formula  symmetry  functional  result
AlMg₈Sc₃  P-3m1  DFT-r2SCAN  density 2.21 g/cm^3; energy above the convex hull of competing phases 35 meV per atom; atomization energy per atom 2.52 eV per atom; DOS at the Fermi level 0.55 per eV per atom
Tl2LaCl5  Pnma  r²SCAN+rVV10  net spin moment 0.0 μB/atom